Q: What does DFT (r2SCAN) give for anatase HfO2 (remark: doubtful: it includes the strain energy of another functional's geometry)?
A: The energy relative to the P21/c phase is 32.64 meV/atom.